Calculated properties

| compound | space group | case | theory | remark | formation energy [eV] |
|---|---|---|---|---|---|
| NbWO$_{4}$ | P$\bar{6}$m2, No. 187 | neutral point defect V$_{O}$ (next to 3 W), 24-atom supercell, referenced to the pure elements | PBE+D3(BJ) | - | 4.73 |
| Bi$_{3}$SbSe$_{2}$Te$_{4}$ | - | neutral point defect Te$_{Bi}$ (site 2 of 3) in a sheet, 20-atom supercell, referenced to the pure elements | PBE+D3(BJ) | doubtful: it includes the strain energy of another functional's geometry | 1.56 |
| TaVN2 | P3 | neutral Ta-on-V antisite (site 1 of 3), 36-atom cell, from the pure elements | MACE-MPA-0 (machine-learned potential) | - | -0.64 |
| ordered Hf$_{0.5}$Zr$_{0.5}$N | P$\bar{6}$m2, No. 187 | neutral point defect V$_{N}$, 36-atom supercell, referenced to the pure elements | DFT (r2SCAN) | - | 3.80 |
| MgZn5O6 | P3m1 | neutral Mg-on-Zn antisite (site 5 of 5), 36-atom cell, from the pure elements | revPBE | doubtful: it includes the strain energy of another functional's geometry | -2.45 |
| YRu2Si2 | I4/mmm | neutral Ru interstitial, 25-atom cell, from the pure elements | DFT (r2SCAN) | - | 2.90 |
| ordered LiTa$_{0.5}$Nb$_{0.5}$O$_{3}$ | R3, No. 146 | neutral point defect Li$_{Ta}$, 40-atom supercell, referenced to the pure elements | RPBE | doubtful: it includes the strain energy of another functional's geometry | 11.98 |
| Sn$_{2}$Ge$_{3}$Si$_{7}$ | P3m1, No. 156 | neutral point defect Ge$_{Si}$ (site 7 of 7), 36-atom supercell, referenced to the pure elements | MACE-MPA-0 (machine-learned potential) | - | -0.09 |